Calculated properties

crystal	system	functional	remark	result
the reaction Cu(dmap)2* → Cu(CH3N(CH3)CH2C(CH3)O)(dmap)* + H* on Al-terminated θ-CuAl2(001)	dmap: 1-dimethylamino-2-propoxide	optB88-vdW//rev-vdW-DF2	this method puts whole depositions too far uphill; a bond is so stretched that an adsorbate may be little more than its pieces	reaction energy (each species adsorbed separately) 0.16 eV
interstitial B hopping along the Σ3 (112)[1-10] symmetric tilt grain boundary in NiAl with the CsCl structure	-	RPBE	not checked against measurements	migration barrier (along [1-10]) 1.30 eV; migration barrier (along [11-1]) 1.59 eV; migration barrier in the easiest direction minus the bulk's 1.13 eV; migration barrier in the easiest direction minus the bulk's, plus the segregation energy -0.48 eV
an extra Ni atom in amorphous SiO2 of low density	charge +1, mean over cells	DFT (r2SCAN)	the glass is a bond-switching model	Bader charge of Ni (at the transition state of migration) 0.75 e; net spin moment (at the transition state of migration) 1 μB; distance from Ni to its nearest atom (at the transition state of migration) 2.02 Å; strain energy of the glass (at the transition state of migration) 0.61 eV
gaseous AsMe2(OtBu)	name: (tert-butoxy)dimethylarsine	ωB97X-D3(BJ)	-	As-C distance (center to ligand) 1.944 Å; As-O distance 1.803 Å; C-As-C angle 97 degrees; smallest C-As-O angle 94 degrees; largest C-As-O angle 97 degrees
gallium zinc oxide (amorphous, 5 Ga per 1 Zn)	Ga atom (bonded to 4 O; 3.76 Å from the defect) at interstitial H (charge -1; as a hydroxyl; nearest metals Ga at 2.4 Å, Ga at 2.5 Å, Ga at 2.6 Å, Ga at 3.1 Å and Ga at 3.2 Å)	DFT (r2SCAN)	not checked against measurements; a learned potential made the glass; metals trap two of the electrons; includes a lasting rearrangement of the glass; without the cell's charged background, about 0.2 eV higher per unit of positive charge; with the core hole its sign may differ	initial-state Ga 1s binding-energy shift (relative to its element's mean in the defect-free film) 0.28 eV; initial-state Ga 1s binding-energy shift (relative to the same atom without the defect) 0.01 eV
α-AlF3(11-20)	reaction AlI3* → Al vacancy + AlI3(g) at a top Al atom (originally bonded to 5 F), 1.39 nm² cell	rev-vdW-DF2//r2SCAN+rVV10	not checked against measurements; a state may be metastable	desorption energy of the etch product 1.95 eV
O vacancy with added N near the interface of amorphous HfO2 on monolayer WS2	1.1 angstroms inside the HfO2 (amorphous) from interface 1	HSE06+D3(BJ)	one site in one model	net spin moment (charge state -1) 0.00 μB; length of the N atom's shortest bond, to Hf (charge state -1) 1.978 Å; intrinsic atomic orbital (IAO) charge of the N atom (charge state -1) -0.92 e
gaseous Mo(NtBu)Me2	name: (tert-butylimido)dimethylmolybdenum	G0W0@ωB97X-D3(BJ)//ωB97X-D3(BJ)	not checked against measurements	binding energy of occupied level 1 (counted from the highest, with levels of like energy grouped) 7.8 eV; binding energy of occupied level 2 (counted from the highest, with levels of like energy grouped) 7.9 eV; binding energy of occupied level 3 (counted from the highest, with levels of like energy grouped) 8.6 eV; binding energy of occupied level 4 (counted from the highest, with levels of like energy grouped) 10.0 eV; binding energy of occupied level 5 (counted from the highest, with levels of like energy grouped) 10.1 eV; binding energy of occupied level 6 (counted from the highest, with levels of like energy grouped) 10.3 eV